We ran MS-PBEl on a neutral Pt vacancy (V_Pt) (5-fold site) in Y₂Pt₃AuGa₄ (P4̄m2, No. 115) (30-atom simulation cell) and found that its mean density of states in a window of roughly ±0.4 eV centred on EF is 0.525 states/eV per atom. We ran GGA-PBEsol on Co₂AuAgSn₄ (P2/m, No. 10) and found that its mean density of states in a window of roughly ±0.4 eV centred on EF is 0.628 states/eV per atom. We ran HSE on neutral Pt on the Ni site (Pt_Ni) (site 2 of 2) in PtNi₆Ge (P6̄m2, No. 187) (24-atom simulation cell) (remark: doubtful: the cells may be in different spin or electronic states, so their differences needn't come from the stated change) and found that its mean density of states in a window of roughly ±0.4 eV centred on EF is 0.332 states/eV per atom, its near-EF spin polarization is -23.66 %, its cell spin magnetic moment is 13.39 μ_B and its maximum atom-resolved spin moment is 0.868 μ_B. We ran HSEsol on V₅IrGa₂ (I4/mmm, No. 139) and found that its mean density of states in a window of roughly ±0.4 eV centred on EF is 0.660 states/eV per atom. When La₃Cu₄P₄ (Immm, No. 71) is calculated with r²SCAN, the mean density of states in a window of roughly ±0.4 eV centred on EF is 0.367 states/eV per atom. We ran BEEF-vdW on VPd₁₄Ga (P4/mmm, No. 123) and found that its mean density of states in a window of roughly ±0.4 eV centred on EF is 1.139 states/eV per atom. We ran GGA-PBEsol on TiTa₂Nb₃Ru₆ (I4mm, No. 107) (remark: doubtful: the average over energy may be far from the value at the Fermi level itself, and can even change the other way) and found that its mean density of states in a window of roughly ±0.4 eV centred on EF is 0.806 states/eV per atom. When a Mn dopant on a Ti site (Mn_Ti) in TiNb₃S₆ (P6₃22, No. 182) (1 in every 4 substituted) is calculated with GGA-PBEsol, the mean density of states in a window of roughly ±0.4 eV centred on EF is 0.321 states/eV per atom, the near-EF spin polarization is 63.95 %, the cell spin magnetic moment is 7.071 μ_B and the maximum atom-resolved spin moment is 3.805 μ_B. We ran GGA-PBEsol on neutral Rh on the Ga site (Rh_Ga) in MnRh₂Ga₄ (P4/mmm, No. 123) (28-atom simulation cell) and found that its mean density of states in a window of roughly ±0.4 eV centred on EF is 0.547 states/eV per atom, its near-EF spin polarization is 1.86 % and its maximum atom-resolved spin moment is 2.488 μ_B. When HfNbTi2O8 (Pmm2) is calculated with GGA-PBEsol, the mean density of states in a window of roughly ±0.4 eV centred on EF is 0.331 states/eV per atom. When Ni₃Au₅ (Cmmm, No. 65) is calculated with GGA-PBEsol, the mean density of states in a window of roughly ±0.4 eV centred on EF is 1.402 states/eV per atom, the near-EF spin polarization is -12.45 % and the maximum atom-resolved spin moment is 0.129 μ_B. We ran GGA-PBEsol on Nb substituting for V in D022 VPd3 (I4/mmm) (1 in 8) (remark: doubtful) and found that its mean density of states in a window of roughly ±0.4 eV centred on EF is 0.827 states/eV per atom, its near-EF spin polarization is 11.50 %, its cell spin magnetic moment is 2.064 μ_B and its maximum atom-resolved spin moment is 0.912 μ_B.